Relaxed structures from a DFT study of these cases:
- H2 adsorbed on Si(100)-(2×1), with one H on each dimer atom, carrying the product of Si-H* + Ru(dmpd)2 → Si-Ru(dmpd)* + Hdmpd (with further changes of bonds)
- the reaction RuH(dmpd)* + H2 → RuH2* + Hdmpd on Si(100)-(2×1), with one H on each dimer atom, carrying the product of Si-H* + Ru(dmpd)2 → Si-Ru(dmpd)* + Hdmpd (with further changes of bonds)

They can include metastable forms and reference structures, such as a clean host or a free molecule. Learned potentials proposed many of the starting structures, and made any amorphous part.

A slab (C7H36RuSi56), relaxed in r2SCAN+rVV10 with the first 32 atoms held:
100
Lattice="10.8715 0 0 0 10.8715 0 0 0 30" pbc="T T F"
H 0.806 0.806 6.006
H 6.239 0.804 6
H 1.912 1.912 6.006
H 7.35 1.914 6
H 3.524 3.524 6.006
H 8.957 3.522 6
H 4.63 4.63 6.006
H 10.068 4.632 6
H 0.804 6.239 6
H 6.242 6.242 6.006
H 7.348 7.348 6.006
H 1.914 7.35 6
H 3.522 8.957 6
H 8.959 8.959 6.006
H 4.632 10.068 6
H 10.066 10.066 6.006
Si 0 0 6.928
Si 5.436 0 6.928
Si 2.718 2.718 6.928
Si 8.154 2.718 6.928
Si 0 5.436 6.928
Si 5.436 5.436 6.928
Si 2.718 8.154 6.928
Si 8.154 8.154 6.928
Si 4.077 1.359 8.287
Si 9.513 1.359 8.287
Si 1.359 4.077 8.287
Si 6.795 4.077 8.287
Si 4.077 6.795 8.287
Si 9.513 6.795 8.287
Si 1.359 9.513 8.287
Si 6.795 9.513 8.287
Si 8.13 0.026 9.644
Si 5.46 2.695 9.648
Si 10.859 2.735 9.644
Si 8.166 5.415 9.637
Si 2.7 5.45 9.643
Si 0.02 8.143 9.639
Si 5.409 8.179 9.643
Si 2.74 10.849 9.649
Si 1.367 1.361 10.937
Si 4.077 4.069 10.933
Si 6.782 6.793 10.919
Si 9.516 9.528 10.924
Si 6.799 1.357 11.09
Si 9.507 4.075 11.056
Si 1.361 6.803 11.058
Si 4.076 9.508 11.09
Si 5.43 5.432 12.25
Si 8.147 8.159 12.219
Si 0.004 0.011 12.259
Si 2.757 2.684 12.272
Si 10.85 5.459 12.426
Si 8.178 2.716 12.476
Si 2.716 8.133 12.481
Si 5.44 10.864 12.49
Si 1.401 4.021 13.639
Si 6.75 4.144 13.706
Si 9.431 6.877 13.701
Si 6.872 9.428 13.723
Si 1.288 9.562 13.718
Si 9.609 1.317 13.766
Si 4.026 1.406 13.77
Si 4.121 6.693 13.756
Si 2.202 0.465 14.94
Si 4.984 3.224 14.931
Si 7.654 5.938 14.929
Si 5.94 7.633 14.944
Si 10.356 8.658 14.93
Si 8.661 10.368 14.942
Si 0.564 2.22 14.965
Si 3.237 4.859 14.951
H 10.761 5.149 15.868
H 0.506 5.703 15.963
Ru 1.352 4.109 16.139
H 2.567 0.086 16.34
H 5.359 2.871 16.336
H 2.432 2.958 16.333
H 8.051 5.565 16.323
H 5.597 8.018 16.347
H 10.705 8.259 16.328
H 8.279 10.71 16.346
H 2.337 7.424 16.546
C 2.371 7.494 17.639
H 10.253 4.459 17.945
H 3.425 7.412 17.919
H 2.009 8.479 17.933
C 0.072 3.63 17.965
H 10.5 2.651 18.087
C 2.089 5.033 18.065
H 3.171 4.976 18.166
C 1.419 3.799 18.329
C 1.569 6.397 18.277
H 1.797 1.685 18.526
H 3.25 2.696 18.621
C 2.194 2.636 18.882
C 0.513 6.673 19.052
H 0.188 7.696 19.197
H 10.834 5.899 19.57
H 2.113 2.653 19.973

A slab (C7H36RuSi56), relaxed in r2SCAN+rVV10 with the first 32 atoms held:
100
Lattice="10.8715 0 0 0 10.8715 0 0 0 30" pbc="T T F"
H 0.806 0.806 6.006
H 6.239 0.804 6
H 1.912 1.912 6.006
H 7.35 1.914 6
H 3.524 3.524 6.006
H 8.957 3.522 6
H 4.63 4.63 6.006
H 10.068 4.632 6
H 0.804 6.239 6
H 6.242 6.242 6.006
H 7.348 7.348 6.006
H 1.914 7.35 6
H 3.522 8.957 6
H 8.959 8.959 6.006
H 4.632 10.068 6
H 10.066 10.066 6.006
Si 0 0 6.928
Si 5.436 0 6.928
Si 2.718 2.718 6.928
Si 8.154 2.718 6.928
Si 0 5.436 6.928
Si 5.436 5.436 6.928
Si 2.718 8.154 6.928
Si 8.154 8.154 6.928
Si 4.077 1.359 8.287
Si 9.513 1.359 8.287
Si 1.359 4.077 8.287
Si 6.795 4.077 8.287
Si 4.077 6.795 8.287
Si 9.513 6.795 8.287
Si 1.359 9.513 8.287
Si 6.795 9.513 8.287
Si 8.13 0.025 9.643
Si 5.459 2.696 9.65
Si 10.858 2.736 9.642
Si 2.7 5.449 9.644
Si 8.165 5.416 9.638
Si 0.021 8.142 9.639
Si 5.41 8.178 9.642
Si 2.741 10.849 9.648
Si 1.367 1.36 10.934
Si 4.075 4.069 10.937
Si 6.78 6.793 10.921
Si 9.516 9.527 10.923
Si 6.8 1.358 11.09
Si 9.508 4.076 11.055
Si 1.362 6.801 11.058
Si 4.077 9.508 11.088
Si 8.148 8.158 12.22
Si 0.004 0.012 12.254
Si 2.752 2.681 12.273
Si 5.426 5.434 12.255
Si 10.851 5.457 12.428
Si 8.181 2.717 12.475
Si 2.719 8.133 12.478
Si 5.441 10.864 12.489
Si 1.403 4.024 13.643
Si 6.751 4.144 13.704
Si 9.433 6.876 13.702
Si 6.876 9.432 13.724
Si 1.291 9.562 13.709
Si 9.615 1.32 13.762
Si 4.025 1.404 13.77
Si 4.121 6.703 13.765
Si 2.203 0.459 14.938
Si 4.984 3.224 14.926
Si 3.235 4.857 14.938
Si 7.655 5.938 14.928
Si 5.945 7.638 14.946
Si 10.363 8.661 14.922
Si 8.669 10.371 14.938
Si 0.565 2.211 14.981
H 10.703 5.028 15.948
H 0.419 5.625 15.942
Ru 1.365 4.093 16.144
H 2.569 0.075 16.338
H 5.36 2.874 16.332
H 2.465 2.957 16.309
H 8.049 5.562 16.322
H 10.73 8.275 16.316
H 8.288 10.712 16.344
H 5.609 8.02 16.352
H 3.28 7.608 17.603
H 10.254 6.346 17.924
C 2.169 5.243 17.98
H 3.252 5.318 18.002
C 2.257 7.663 17.959
C 0.357 3.553 18.077
H 10.404 4.248 18.122
H 1.842 8.649 18.123
C 1.527 6.556 18.167
H 0.098 2.522 18.282
C 1.689 3.947 18.328
H 3.678 3.122 18.489
H 2.38 1.919 18.583
C 0.117 6.667 18.669
C 2.669 2.935 18.855
H 10.763 7.703 18.918
H 10.837 6.054 19.56
H 2.686 3.004 19.947

A slab (C7H34RuSi56), relaxed in r2SCAN+rVV10 with the first 32 atoms held:
98
Lattice="10.8715 0 0 0 10.8715 0 0 0 30" pbc="T T F"
H 0.806 0.806 6.006
H 6.239 0.804 6
H 1.912 1.912 6.006
H 7.35 1.914 6
H 3.524 3.524 6.006
H 8.957 3.522 6
H 4.63 4.63 6.006
H 10.068 4.632 6
H 0.804 6.239 6
H 6.242 6.242 6.006
H 7.348 7.348 6.006
H 1.914 7.35 6
H 3.522 8.957 6
H 8.959 8.959 6.006
H 4.632 10.068 6
H 10.066 10.066 6.006
Si 0 0 6.928
Si 5.436 0 6.928
Si 2.718 2.718 6.928
Si 8.154 2.718 6.928
Si 0 5.436 6.928
Si 5.436 5.436 6.928
Si 2.718 8.154 6.928
Si 8.154 8.154 6.928
Si 4.077 1.359 8.287
Si 9.513 1.359 8.287
Si 1.359 4.077 8.287
Si 6.795 4.077 8.287
Si 4.077 6.795 8.287
Si 9.513 6.795 8.287
Si 1.359 9.513 8.287
Si 6.795 9.513 8.287
Si 8.128 0.027 9.649
Si 10.852 2.737 9.64
Si 8.163 5.419 9.641
Si 2.7 5.451 9.649
Si 0.023 8.143 9.639
Si 5.414 8.176 9.646
Si 2.751 10.833 9.631
Si 5.456 2.704 9.654
Si 1.356 1.323 10.89
Si 6.774 6.786 10.934
Si 9.51 9.516 10.925
Si 4.058 4.06 10.95
Si 6.799 1.368 11.095
Si 9.506 4.082 11.062
Si 1.37 6.814 11.064
Si 4.085 9.514 11.088
Si 0.011 -0.001 12.239
Si 2.699 2.646 12.23
Si 8.147 8.153 12.23
Si 5.406 5.439 12.274
Si 10.856 5.469 12.426
Si 5.434 0.009 12.495
Si 8.178 2.729 12.486
Si 2.734 8.148 12.489
Si 1.494 4.087 13.576
Si 9.669 1.347 13.731
Si 6.732 4.154 13.725
Si 9.436 6.872 13.719
Si 6.904 9.469 13.723
Si 1.293 9.571 13.72
Si 3.987 1.419 13.76
Si 4.165 6.765 13.796
Si 4.929 3.25 14.92
Si 3.208 4.921 14.871
Si 7.653 5.948 14.945
Si 10.369 8.661 14.932
Si 8.707 10.406 14.915
Si 2.223 0.436 14.992
Si 5.988 7.694 14.965
Si 0.535 2.146 15.167
Ru 1.27 4.189 15.996
H 2.339 3.096 16.217
H 5.3 2.866 16.319
H 8.055 5.566 16.337
H 10.736 8.284 16.334
H 8.313 10.747 16.319
H 2.654 0.013 16.362
H 5.642 8.069 16.37
H 9.622 1.789 16.874
C 10.545 2.373 16.94
H 10.185 3.418 16.979
H 1.332 6.193 17.836
C 0.953 5.177 17.907
H 0.33 10.77 17.908
C 0.472 2.016 18.149
H 3.586 5.435 18.104
H 3.97 3.706 18.155
C 1.854 4.146 18.213
H 10.772 5.084 18.158
C 3.291 4.474 18.525
C 0.205 0.651 18.695
C 1.426 2.81 18.674
H 10.04 0.566 19.035
H 0.868 0.401 19.523
H 2.014 2.41 19.498
H 3.411 4.525 19.613

A slab (H24RuSi56), relaxed in r2SCAN+rVV10 with the first 32 atoms held:
81
Lattice="10.8715 0 0 0 10.8715 0 0 0 30" pbc="T T F"
H 0.806 0.806 6.006
H 6.239 0.804 6
H 1.912 1.912 6.006
H 7.35 1.914 6
H 3.524 3.524 6.006
H 8.957 3.522 6
H 4.63 4.63 6.006
H 10.068 4.632 6
H 0.804 6.239 6
H 6.242 6.242 6.006
H 7.348 7.348 6.006
H 1.914 7.35 6
H 3.522 8.957 6
H 8.959 8.959 6.006
H 4.632 10.068 6
H 10.066 10.066 6.006
Si 0 0 6.928
Si 5.436 0 6.928
Si 2.718 2.718 6.928
Si 8.154 2.718 6.928
Si 0 5.436 6.928
Si 5.436 5.436 6.928
Si 2.718 8.154 6.928
Si 8.154 8.154 6.928
Si 4.077 1.359 8.287
Si 9.513 1.359 8.287
Si 1.359 4.077 8.287
Si 6.795 4.077 8.287
Si 4.077 6.795 8.287
Si 9.513 6.795 8.287
Si 1.359 9.513 8.287
Si 6.795 9.513 8.287
Si 8.127 0.028 9.646
Si 10.854 2.736 9.641
Si 2.7 5.447 9.646
Si 8.166 5.419 9.641
Si 0.024 8.14 9.635
Si 5.415 8.176 9.645
Si 2.752 10.837 9.637
Si 5.45 2.704 9.657
Si 1.36 1.332 10.901
Si 6.775 6.786 10.931
Si 9.507 9.511 10.915
Si 4.051 4.062 10.959
Si 6.798 1.369 11.091
Si 9.51 4.082 11.062
Si 1.371 6.808 11.056
Si 4.09 9.514 11.091
Si 8.146 8.157 12.228
Si 0.015 10.855 12.226
Si 2.692 2.652 12.266
Si 5.411 5.436 12.27
Si 10.857 5.468 12.43
Si 5.442 0.013 12.499
Si 8.166 2.739 12.481
Si 2.745 8.127 12.476
Si 1.542 4.163 13.625
Si 9.648 1.329 13.703
Si 6.725 4.153 13.733
Si 9.432 6.874 13.713
Si 1.297 9.54 13.695
Si 6.914 9.476 13.727
Si 4.009 1.426 13.774
Si 4.168 6.745 13.789
Si 7.652 5.952 14.944
Si 10.381 8.649 14.931
Si 8.725 10.399 14.938
Si 2.254 0.381 14.962
Si 0.599 2.114 14.997
Si 4.931 3.259 14.955
Si 3.228 4.956 14.992
Si 5.985 7.695 14.957
Ru 1.221 4 15.954
H 5.331 2.857 16.338
H 2.383 3.05 16.336
H 8.054 5.576 16.334
H 10.762 8.268 16.324
H 8.343 10.767 16.334
H 5.632 8.069 16.359
H 2.625 10.859 16.353
H 0.088 2.761 16.527

A slab (C7H34RuSi56), relaxed in r2SCAN+rVV10 with the first 32 atoms held:
98
Lattice="10.8715 0 0 0 10.8715 0 0 0 30" pbc="T T F"
H 0.806 0.806 6.006
H 6.239 0.804 6
H 1.912 1.912 6.006
H 7.35 1.914 6
H 3.524 3.524 6.006
H 8.957 3.522 6
H 4.63 4.63 6.006
H 10.068 4.632 6
H 0.804 6.239 6
H 6.242 6.242 6.006
H 7.348 7.348 6.006
H 1.914 7.35 6
H 3.522 8.957 6
H 8.959 8.959 6.006
H 4.632 10.068 6
H 10.066 10.066 6.006
Si 0 0 6.928
Si 5.436 0 6.928
Si 2.718 2.718 6.928
Si 8.154 2.718 6.928
Si 0 5.436 6.928
Si 5.436 5.436 6.928
Si 2.718 8.154 6.928
Si 8.154 8.154 6.928
Si 4.077 1.359 8.287
Si 9.513 1.359 8.287
Si 1.359 4.077 8.287
Si 6.795 4.077 8.287
Si 4.077 6.795 8.287
Si 9.513 6.795 8.287
Si 1.359 9.513 8.287
Si 6.795 9.513 8.287
Si 8.136 0.023 9.64
Si 10.861 2.737 9.641
Si 2.699 5.446 9.64
Si 8.159 5.419 9.639
Si 0.018 8.149 9.639
Si 5.413 8.172 9.64
Si 5.46 2.697 9.654
Si 2.739 10.848 9.653
Si 1.371 1.37 10.941
Si 4.066 4.065 10.941
Si 6.778 6.792 10.934
Si 9.516 9.53 10.934
Si 9.511 4.082 11.045
Si 1.354 6.796 11.045
Si 6.822 1.365 11.082
Si 4.071 9.486 11.082
Si 8.155 8.153 12.234
Si 0.011 0.019 12.261
Si 2.731 2.705 12.3
Si 5.417 5.425 12.26
Si 10.832 5.476 12.421
Si 5.456 10.852 12.439
Si 8.216 2.721 12.478
Si 2.715 8.092 12.477
Si 4.057 1.379 13.712
Si 1.36 4.074 13.677
Si 6.775 4.145 13.688
Si 9.43 6.877 13.744
Si 6.865 9.443 13.704
Si 1.291 9.532 13.687
Si 9.654 1.341 13.798
Si 4.096 6.654 13.796
Si 2.289 0.384 14.892
Si 0.719 2.157 14.935
Si 5.051 3.148 14.893
Si 3.276 4.718 14.932
Si 7.607 5.967 14.924
Si 5.91 7.661 14.923
Si 10.34 8.701 14.924
Si 8.647 10.398 14.923
Ru 1.382 4.056 16.176
H 2.643 0.018 16.298
H 5.417 2.795 16.299
H 7.886 5.629 16.347
H 5.589 8.045 16.332
H 10.677 8.423 16.347
H 8.263 10.718 16.333
H 2.495 2.941 16.461
H 9.325 3.533 16.525
H 1.898 6.987 16.51
C 10.115 4.157 16.934
C 1.279 6.197 16.924
H 9.864 5.202 16.978
H 0.232 6.44 16.963
H 3.826 6.255 17.63
H 10.065 1.613 17.657
C 0.078 3.554 17.907
C 1.888 5.371 17.899
C 10.662 2.158 18.39
C 1.27 4.178 18.384
C 3.286 5.665 18.372
H 0.703 1.595 18.586
H 3.852 4.755 18.574
H 1.874 3.58 19.058
H 10.08 2.205 19.316
H 3.242 6.257 19.291

A slab (H24RuSi56), relaxed in r2SCAN+rVV10 with the first 32 atoms held:
81
Lattice="10.8715 0 0 0 10.8715 0 0 0 30" pbc="T T F"
H 0.806 0.806 6.006
H 6.239 0.804 6
H 1.912 1.912 6.006
H 7.35 1.914 6
H 3.524 3.524 6.006
H 8.957 3.522 6
H 4.63 4.63 6.006
H 10.068 4.632 6
H 0.804 6.239 6
H 6.242 6.242 6.006
H 7.348 7.348 6.006
H 1.914 7.35 6
H 3.522 8.957 6
H 8.959 8.959 6.006
H 4.632 10.068 6
H 10.066 10.066 6.006
Si 0 0 6.928
Si 5.436 0 6.928
Si 2.718 2.718 6.928
Si 8.154 2.718 6.928
Si 0 5.436 6.928
Si 5.436 5.436 6.928
Si 2.718 8.154 6.928
Si 8.154 8.154 6.928
Si 4.077 1.359 8.287
Si 9.513 1.359 8.287
Si 1.359 4.077 8.287
Si 6.795 4.077 8.287
Si 4.077 6.795 8.287
Si 9.513 6.795 8.287
Si 1.359 9.513 8.287
Si 6.795 9.513 8.287
Si 8.13 0.027 9.645
Si 10.852 2.736 9.643
Si 2.7 5.448 9.645
Si 8.167 5.417 9.64
Si 0.025 8.139 9.635
Si 5.415 8.175 9.644
Si 2.749 10.84 9.639
Si 5.449 2.705 9.658
Si 1.364 1.341 10.908
Si 6.78 6.787 10.928
Si 9.509 9.51 10.916
Si 4.047 4.061 10.958
Si 6.802 1.369 11.088
Si 9.51 4.085 11.064
Si 1.365 6.801 11.057
Si 4.088 9.512 11.087
Si 8.151 8.153 12.231
Si 0.017 10.856 12.225
Si 2.68 2.675 12.279
Si 5.416 5.434 12.261
Si 10.856 5.463 12.437
Si 5.448 0.008 12.488
Si 8.163 2.741 12.485
Si 2.739 8.126 12.472
Si 9.637 1.318 13.705
Si 4.012 1.418 13.75
Si 1.504 4.159 13.672
Si 6.717 4.157 13.739
Si 9.433 6.867 13.717
Si 1.292 9.537 13.698
Si 6.915 9.474 13.723
Si 4.184 6.756 13.774
Si 10.379 8.642 14.938
Si 8.722 10.389 14.941
Si 2.28 0.373 14.955
Si 0.595 2.085 14.98
Si 4.92 3.234 14.952
Si 3.24 4.973 14.958
Si 7.652 5.951 14.953
Si 5.99 7.697 14.957
H 0.125 4.77 15.742
Ru 1.37 3.871 16.003
H 5.322 2.839 16.337
H 8.041 5.577 16.345
H 10.763 8.27 16.332
H 2.655 10.85 16.345
H 8.336 10.763 16.334
H 5.621 8.074 16.354
H 0.225 2.657 16.576
